Computed values

Compound & Space group & System & lab value & Functional & Remark & Result \\
\hline
In2Al2NSb3 & R3m & - & - & HSE06 & - & calculated band gap 0.00 eV \\
Ga3AlN3As & P3m1 & +3.6% [1-100]/[11-20] shear strain & - & HISS+SOC & - & calculated band gap 0.00 eV \\
PdIn2 & I4/mcm & ε_biax = -0.8% in the (100) plane & - & PBEsol & - & lowest optical phonon at the zone centre (negative if imaginary) 77.71 cm⁻¹ \\
Na2PbCdCl6 & R3 & under uniaxial strain of +1.5% in the [1-100] direction & - & r²SCAN & without LO-TO splitting & highest zone-center phonon frequency 246 cm⁻¹ \\
TiZn2Ga & P4/mmm & - & - & vdW-DF2 & - & lowest optical phonon at the zone centre (negative if imaginary) 108.9 cm⁻¹ \\
ordered Ba0.8Ca0.2Te & I4/mmm & - & - & r²SCAN & - & lowest optical phonon at the zone centre (negative if imaginary) 26.99 cm⁻¹ \\
AsSeCl & C2/m & P = 2 GPa & - & rVV10 & without LO-TO splitting & highest zone-center phonon frequency 263 cm⁻¹ \\
Ba2GeO4 & Ama2 & - & Ba2GeO4 (orthorhombic, Pnma): refractive index = 1.83 (at 589 nm, least principal value) & HSE06+BSE & - & refractive index at 589 nm with excitons 1.935 \\
Y2PtN2 & I4/mmm & - & - & MACE-MPA-0 (machine-learned potential) & - & volume 15.3 Å³ per atom \\
Lu7InO12 & Pm & using the Sc7InO12 cell parameters & - & HSE06 & - & calculated band gap 4.52 eV \\
Al5P4Sb & I-4 & - & - & PBEsol & - & volume 21.9 Å³ per atom \\
Ca2EuLa3Zn3In3 & Imm2 & - & - & HSE06 & - & volume 28.9 Å³ per atom \\
VNi2Si2 & I4/mmm & - & - & HISS & - & lowest optical phonon at the zone centre (negative if imaginary) 156.9 cm⁻¹ \\
AgScPbO4 & I-4 & - & - & r²SCAN & doubtful & hole mass (harmonic mean over directions) 3.614 m_e \\
Fe3Co4Ge & P4/mmm & P = 2 GPa & - & r²SCAN & - & change in volume -0.996 % \\
CsFeF6 & R-3m & - & - & B3LYP & - & net magnetic moment 0.38 μB per atom \\